Calculated properties

In3Ag2Co2Sb3 (P3m1), on the lattice of In3Cu2Co2Sb3 by PET-OMat-S (machine-learned potential) → bulk modulus 107 GPa
W3RuS4 (P-1) by MACE-MPA-0 (machine-learned potential) → bulk modulus 143 GPa
CoNi2Pb (P4/mmm) by SevenNet-l3i5 (machine-learned potential) → bulk modulus 137 GPa
Ti5Mo4Cu (P4/mmm) by PET-OMat-S (machine-learned potential) → bulk modulus 151 GPa
Zr4RuNi (P4/mmm) by PET-OMat-S (machine-learned potential) → bulk modulus 123 GPa
Mn2Mo3Pt2Ni3 (P4/mmm), on the lattice of Mn2Fe3Pt2Ni3 by DFT (PBEsol) → bulk modulus 288 GPa
ordered In0.5Ga2.5BP4 (R3m) by PET-OMat-S (machine-learned potential) → bulk modulus 82 GPa
Ta6VCrMn8 (I4/mmm) by DFT (PBEsol) → bulk modulus 260 GPa
BaAl2PbO6 (R-3) by SevenNet-0 (machine-learned potential) → bulk modulus 84 GPa
Na2ZnSnSSe3 (Cm) by DFT (PBEsol) → bulk modulus 34 GPa
CaLaY2Te4 (P2/m) by PET-OMAD-S (machine-learned potential) → bulk modulus 59 GPa
AgCu7 (Fm-3m) by WC → bulk modulus 158 GPa
ordered AuInS1.5Te0.5 (C2) by PET-OMat-S (machine-learned potential) → bulk modulus 16 GPa
Mn3HgS2Se2 (R3m) by SevenNet-0 (machine-learned potential) → bulk modulus 52 GPa
Y6CSb2S3 (C2/m) by MACE-MPA-0 (machine-learned potential) → bulk modulus 59 GPa
Ca2YTe3 (P-3m1) by MACE-MPA-0 (machine-learned potential) → bulk modulus 41 GPa
La2AsBi (P4/mmm) by BLYP → bulk modulus 50 GPa
C13H17F2N5O2Pt (P-1) by SevenNet-0+D3(BJ) (machine-learned potential) (remark: doubtful: it relaxed to a cell whose proportions differ from the given one's by over 8%) → bulk modulus 13 GPa
Sc4RuAu2Ga (R-3m) by MACE-MPA-0 (machine-learned potential) → bulk modulus 91 GPa
BeHgGe2P4 (Aem2) by PET-MAD-S 1.6 (machine-learned potential) → bulk modulus 76 GPa
Ti5Ta (P-62m) by HSE12s → bulk modulus 143 GPa
Hf2TiCrN4 (Imma), Imma order with 62% unlike pairs by MACE-MPA-0 (machine-learned potential) → bulk modulus 219 GPa
ordered Mg0.5Zn0.5Se (I-42d) by DFT (PBEsol) → bulk modulus 56 GPa
Pd2Cd (C2/m), on the lattice of Pd2In by DFT (PBEsol) → bulk modulus 138 GPa
B19 VPt by DFT (PBEsol) → bulk modulus 267 GPa
CaZnOTe (P63mc) by MACE-MPA-0 (machine-learned potential) → bulk modulus 49 GPa
ordered Sn0.4Ge0.6Se0.6Te0.4 (R-3m) by PET-MAD-S 1.6 (machine-learned potential) → bulk modulus 51 GPa
GaAl2As3 (P3m1) by r2SCAN meta-GGA → bulk modulus 75 GPa
ordered AlAs0.25Sb0.75 (R3m) by DFT (PBEsol) → bulk modulus 57 GPa
CrMo3 (Fm-3m), at 5 GPa by DFT (PBEsol) → bulk modulus 296 GPa
ordered Mg0.5Cd0.5Te (P-4m2) by DFT (PBEsol) → bulk modulus 39 GPa
Ag2Te3 (Fdd2) by r2SCAN meta-GGA → bulk modulus 25 GPa